Simulation summary

formula, symmetry, system, functional, remark, result
Langmuir–Hinshelwood reaction AlH(CH3)2* + Ti(N(CH3)2)2Cl2* → AlH(CH3)2Cl* + Ti(N(CH3)2)2Cl* on the Al-terminated (110) facet of γ-phase TiAl, -, -, RPBE//rev-vdW-DF2, this method puts whole depositions too far uphill; a bond is so stretched that an adsorbate may be little more than its pieces, ΔE_rxn (species adsorbed separately) -0.04 eV
InGaZnO4 (IGZO), "P2/m, no. 10", "Li–N complex (Li_Zn–N_O), Ga and Zn ordered in rows, charge +1, spin 1/2, on the O site with 2 Ga and 2 Zn at a mean 2.03 Å, about C1 symmetry, nucleus: Ga with 3 O at 1.82 to 1.84 Å and 1 N at 1.90 Å, 1.9 Å from the atom with the most spin", HSE06, this charge is never the stable one; the isotropic part lacks core polarization, gallium-69 hyperfine parameter along the principal axis of weakest coupling -51.4 MHz; intermediate-magnitude principal value of the ⁶⁹Ga hyperfine tensor -59.1 MHz; principal value of A(⁶⁹Ga) with the greatest magnitude -60.3 MHz
4H-silicon carbide, -, "Cl–vacancy complex (Cl_C–V_Si), 4H polytype, charge +2, spin 3/2, on the hexagonal site of Si and the quasi-cubic site of C, about Cs symmetry, nucleus: C with 4 Si at 1.88 to 1.89 Å, 2.9 Å from the atom with the most spin, mean of 3 alike", PBEsol on HSE06 geometries, a state with opposed spins is lower; the ground state is unsure, carbon-13 contact hyperfine coupling 4.98 MHz; dipolar ¹³C hyperfine coupling constant T (A∥ = a_iso + 2T) 1.74 MHz; ∫(ρ↑ − ρ↓) dV over the atom's Voronoi cell 0.049 electrons
CH3C(CH2)(O)C(CH)CH2(ads) → CH3C(CH)(O)C(CH)CH2(ads) + H(ads) on the Ru(10-11) surface, -, -, harmonic transition-state theory on r²SCAN+rVV10//rev-vdW-DF2, the same calculation in rev-vdW-DF2 missed its lab check on barriers, "decadic logarithm of the forward rate coefficient in s⁻¹ at 200 °C 7.2; decadic logarithm of the forward rate coefficient in s⁻¹ at 300 °C 8.2; decadic logarithm of the forward rate coefficient in s⁻¹ at 400 °C 9.0; log10 of the site-normalized backward rate constant in s⁻¹ at unit coverages, 300 °C 6.7"
bare GaAs(110), -, "C atom (bonded to 3 H and Si; one of 3 alike) of intact adsorbed SiMe3(NMe2), coverage 0.74 per nm²", PBEsol ΔSCF on r²SCAN+rVV10 geometries, "its lab check passed, but had no case like this", C 1s XPS binding energy referred to the vacuum level of the surface before adsorption and calibrated to a single measured peak 289.58 eV
alpha-quartz silica, "P3_221, no. 154", "native Si interstitial (Si_i), total magnetic moment 0 μB for q = +4 and 1 μB for q = +3, metastable configuration at q = +3", HSE06, one charge is never the lowest (negative U); an unsure charge correction; such values missed their lab check, "relaxation energy in charge state +4, from the equilibrium geometry of charge state +3 3.48 eV"
clean molybdenum (110) surface, -, "reaction Si(NCO)4 → Si(NCO)3* + NCO*, surface cell area 1.12 nm², p = 10 Pa", transition-state theory on optB88-vdW//r²SCAN+rVV10, r2SCAN+rVV10 missed its lab check on sticking probabilities, "Arrhenius activation energy of the reaction from the adsorbed state at 250 °C 0.94 eV; log k (base 10, k in s⁻¹) for the surface reaction from the adsorbed state at 250 °C 4.5; log10 of the back-reaction rate constant in s⁻¹ at 250 °C 5.5; log10 of the forward rate per site in s⁻¹ at 250 °C, ignoring the reverse reaction 4.0"
gas-phase ion-pair formation e⁻ + SiMe(NCO) → Si(NCO)⁺ + CH3⁻ + e⁻, -, -, r²SCAN-D4//ωB97X-D3(BJ), not checked against measurements, 0 K thermochemical threshold energy 10.10 eV
V_OH defect (one H inside an O vacancy) in a-In-Ga-Zn-O with In:Ga:Zn = 1:3:2, -, "total charge +1, r(H–Ga) = 1.56 Å, r(H–Zn) = 1.91 Å, r(H···O) = 2.53 Å to the nearest O", r²SCAN, a learned potential made the glass; this method's wavenumbers just missed their lab check, harmonic ν_max of H 1939 1/cm; Bader charge of H -0.43 e
mono-H-terminated Si(100)-(2×1) (one H bonded to each dimer atom), -, "etch step (*Si)2(*SiH)SiF + HF(g) → (*Si)2SiF2 + *SiH2 (HF breaking the Si-Si dimer bond), 1.18 nm² supercell", r²SCAN+rVV10, -, "Si-F separation at the saddle point (bond formed in the reaction) 2.02 Å; Si-H separation at the saddle point (bond formed in the reaction) 2.02 Å; F-H separation at the saddle point (bond broken in the reaction) 1.02 Å; Si–Si distance at the saddle point, bond broken by the reaction 2.92 Å; lower bound on the imaginary frequency of the transition state 354 1/cm"
β-gallium oxide, "C2/m, no. 12", "Mg atom occupying a Ga lattice site (Mg_Ga), 6-coordinate Ga site, mean Ga–O bond length 2.00 Å, spin-only moments 2 μB (charge +1) and 1 μB (charge 0), charge 0 in a higher-lying local minimum", HISS, "the carrier changes its orbital on the way; the host also self-traps holes; such barriers missed their lab check, and real ones can be far lower", "height of the crossing point above the initial-state minimum in the configuration coordinate diagram, hole capture at q = 0 0.02 eV; Marcus-theory energy barrier to hole capture, initial charge 0 0.01 eV"
isolated neutral Co–Mo diatomic system, -, "lowest potential curve found, separated-atom asymptote set to zero", scalar-relativistic ωB97M-V, not checked against measurements, interatomic potential at 0.25 Å 11467.7 eV; interatomic potential at 0.3 Å 7393.6 eV; interatomic potential at 0.35 Å 4945.9 eV; interatomic potential at 0.4 Å 3445.4 eV; interatomic potential at 0.45 Å 2455.8 eV; interatomic potential at 0.5 Å 1794.2 eV
pristine C54 TiSi2(001), -, "surface Ti atom (bonded to 8 Si, and to C of the adsorbate; level with the adsorbate-free surface's top heavy atom) beside reacted GaEt3 (split into C4H10Ga (on Si and Ti) and C2H5 (on Si and Ti)), θ = 0.64 nm⁻²", r²SCAN on r²SCAN+rVV10 geometries, "the thin slab distorts; the surface is metastable, as it has a lower form; other products may be lower", "Bader atomic charge q(Ti) in the electronic ground state 1.23 e; final-state partial charge on Ti from Bader analysis, including the charge of the core hole 0.83 e"
clean Si-terminated Ge(001)-(2×1), -, "reaction PH3(g) → PH2* + H* (dissociative adsorption) at the two atoms of one dimer (bare Si and bare Si), 2.56 nm² supercell", rev-vdW-DF2//r²SCAN+rVV10, r2SCAN+rVV10 missed its lab check on barriers, activation barrier from the adsorbed state 0.64 eV; transition state energy with respect to the isolated reactants -0.42 eV; reverse reaction barrier 1.66 eV
interstitial oxygen near the interface between amorphous Al2O3 and the underlying amorphous InGaZn4O7, -, "2.3 Å into the amorphous Al2O3 from interface 2, bonded to 3 Al at charge 0, bonded to 3 Al at charge -2, Fermi level at the VBM of amorphous InGaZn4O7, against O2 molecules", HISS, one site in one model; the defect moves or rebonds away from this site; not checked against measurements, "formation energy, charge state 0 0.59 eV"
Al1 Os1, "Pm-3m, no. 221", "vacancies created by randomly removing Al atoms, 6.1 defects per 100 lattice sites, i.e. 12% of the Al sublattice", GGA-PBEsol, -, density of states at the Fermi level 0.70 states/(eV atom)
gaseous Zr(NEtMe)3⁻, -, "singlet, anion of: tris(ethylmethylamido)zirconium", B2GP-PLYP-D3(BJ)//ωB97X-D3(BJ), more diffuse functions might bind the anion more, electronic energy difference (triplet minus singlet) 0.54 eV
"substrate-free HfO2 film with a thickness of 6 cation layers, cut parallel to the (100) plane of the polar Pca21 crystal", -, "polar axis ∥ c, biaxial strain ε = -1.5%, uncapped", r²SCAN+rVV10, not checked against measurements; the k-mesh can miss a band edge, "χ (bulk CBM, two-surface average) 3.15 eV"
monoclinic ZrO2, P21/c, "Te on O's site, on the O site with 3 Zr neighbours at a mean 2.09 Å, net spin 1 μB at charge +3 and 0 μB at charge +2, in a metastable form at charge +3", DD-r²SCAN, it has rearranged away from the named sites; one charge is never the lowest (negative U); the host also self-traps holes; such values missed their lab check, "vertical luminescence energy for valence-band hole capture, initial defect charge +2 1.42 eV; vertical photoionization energy for hole emission from charge state +3 3.32 eV"
reaction Al(CH3CH(CH2)CH3)2(Me-amd)* → Al(CH3CH(CH2)CH3)(Me-amd)* + CH3CH(CH2)CH3* on Al-terminated RuAl(100), -, "Me-amd: N,N'-dimethylacetamidinate", harmonic transition-state theory on RPBE//rev-vdW-DF2, -, "log10 of the site-normalized backward rate constant in s⁻¹ at unit coverages, 300 °C 5.1; log10 of the reactive uptake coefficient per gas-surface collision at T = 300 °C -13.9"
N vacancy near the Si3N4/polar-GaN interfaces, -, "6.0 Å inside GaN from its N-polar (000-1) interface with Si3N4 (interface 2), bonded to 4 Ga", HSE06, one site in one model; shallow levels aren't counted, "equilibrium charge state with E_F = E_VBM of GaN 3 e; favored charge state under n-type-limit conditions, E_F = E_C of GaN -1 e"
Ti5Si3 (pentatitanium trisilicide), "P6_3/mcm, no. 193", "hop of a host Ti atom into an adjacent Ti vacancy, Ti(4d) → equivalent Ti(4d), d = 2.56 Å, jump vector (0, 0, 0.5) in units of a, b, c", RPBE + a wind-force scattering model, "the same calculation in r2SCAN missed its lab check; may be far off, as the crystal has few carriers; not relaxed in its magnetic state; its sign is often wrong in transition metals", "wind effective valence times resistivity, K, with the current parallel to the atomic jump (negative sign for a wind force along the electron flow) -435 micro-ohm cm"
gas-phase reaction As(nPr)3 → AsH(nPr)2 + propene, -, -, CCSD(T)//PBE0-D3(BJ), not checked against measurements, reaction enthalpy at 298 K 98.4 kJ/mol
3C-SiC (F-43m) containing 1.5×10²¹ cm⁻³ of substitutional Al_Si (3.12% of the Si sublattice), -, "neutral dopants arranged periodically, fixed undoped r2SCAN cell, without spin-orbit interaction", TASK on r²SCAN geometries, not checked against measurements, VBM position above E_F 0.144 eV; E_C − E_F 2.124 eV
amorphous oxide of Ga and Zn in the atomic ratio 1:1, -, "H atom (of a hydroxyl; nearest O at 0.970 and 2.39 Å; its O has Ga at 1.91 Å (which has 5 O), Zn at 1.97 Å (3 O)) at interstitial H (charge -1; as a hydroxyl; nearest metals Ga at 2.4 Å, Zn at 2.4 Å, Zn at 2.7 Å, Zn at 3.1 Å and Zn at 3.2 Å)", HSE06 on r²SCAN geometries, "such values missed their lab check, which had only other elements; a learned potential made the glass; metals trap two of the electrons, and in HSE06 such forms are almost never as stable as charge +1; includes a lasting rearrangement of the glass", ²H quadrupole coupling constant C_Q 0.287 MHz; asymmetry η_Q of the quadrupole coupling tensor 0.08
short-circuited Mo(110)/Hf0.5Zr0.5O2(001)/Mo(110) capacitor with a polar Pca2_1 film, -, "thickness: 8 cation planes, alloy: ordered, electrodes: bcc Mo strained to the film, model: abrupt, single-domain, P reference: cubic fluorite, top interface: 100% Y on the outermost cation sites and 1/2 O removed per site, P direction: top to bottom", r²SCAN+rVV10, not checked against measurements, out-of-plane electric field E_film (negative if opposed to the polarization P) -9.6 MV/cm
β-Si3N4(0001) with 6.0 NH2 and 6.0 NH per nm², -, "Ta atom (in Cl4H5HfN3Ta; bonded to 2 N and 4 Cl) of the adsorbed product of the step Hf-N-H* + TaCl5 → Hf-N-TaCl4* + HCl (earlier: HfCl4 binds at N-H and loses Cl as HCl, then NH3 replaces the grafted group's Cl with NH2, releasing HCl (three times)), coverage 0.67 per nm²", PBEsol ΔSCF on r²SCAN+rVV10 geometries, not checked against measurements; the product may have lower forms; less sure for a transition metal in a compound, ΔBE(Ta 4f7/2) vs. gas-phase TaCl5 (reference Ta bonded to 5 Cl) -4.39 eV
gaseous NHBr2⁻, -, "doublet, in loosely held pieces, anion of: dibromoamine", ωB97X-D3(BJ), -, least positive Hirshfeld spin population of any bromine atom 0.00; max. Hirshfeld spin on any one Br atom 0.17
N impurity in the Σ5 (001) twist GB of fcc Ir, -, Γ = 1/0.74 atoms/nm², RPBE, the same calculation in r2SCAN missed its lab check, "E_seg,min (from a bulk Ir interstitial site, negative if bound) -0.83 eV"
bare TiN(100) slab, -, "reaction C4H12NSi* + H2O → C4H13NOSi + H* at a full inhibitor layer of bis(dimethylamino)dimethylsilane (bound by SiMe2(NMe2)2 → SiC4H12N* + C2H6N*; 1.1 per nm²), surface cell area 1.78 nm²", r²SCAN+rVV10, "this method missed its lab check on layers' densities and losses; from a constrained structure, not a true saddle; its electronic state is in doubt", TS energy relative to separated reactants 1.77 eV
bare W(110), -, "bis(ethylbenzene)molybdenum adsorbed on a full inhibitor layer of butanal (bound by butanal → C4H7O* + ½ H2; 4.0 per nm²), 1.48 nm² cell", r²SCAN+rVV10, -, nearest-neighbour distance from the molecule's H to inhibitor O 2.46 Å; Mo height of the precursor above the pristine layer's top heavy atom 2.8 Å; adsorbate net charge from Bader analysis 0.26 e
initially clean Cu(110) after adsorption of 1.4 N atoms per nm², -, "reaction 1/2 N2(g) → N(surface), 0.72 nm² supercell", RPBE//r²SCAN+rVV10, r2SCAN+rVV10 missed its lab check, average reaction energy from zero to this coverage 1.31 eV